a free-standing (111) film of 5 cation layers cut from non-polar orthorhombic (Pbcn) HfO2, indexed on a 4.9 × 5.7 × 5.2 Å cell, at -3% biaxial strain, bare by r2SCAN+rVV10 (remark: not checked against measurements; it may have no barrier to the lower form; only metastable; the k-mesh can miss a band edge) -> electron affinity χ referenced to the bulk CBM on the side with the higher vacuum level 2.61 eV, electron affinity from the bulk CBM at the surface with the lower vacuum level 1.87 eV
In2O3 with an amorphous structure, O atom (neighbours In at 2.08 Å (which has 5 O), In at 2.16 Å (5 O), In at 2.23 Å (5 O), In at 2.24 Å (4 O); 2.61 Å from the defect) at an O vacancy (charge 0; the missing O was bonded to 4 In; nearest metals In at 1.7 Å, In at 2.0 Å, In at 2.3 Å, In at 2.7 Å and In at 3.4 Å) by LAK with a full core hole on r2SCAN geometries (remark: such values missed their lab check; a learned potential made the glass) -> ΔE_onset (O K-edge XAS, relative to the same atom without the defect) -0.15 eV, ΔE_centroid (O K-edge XAS, relative to the same atom without the defect) 0.17 eV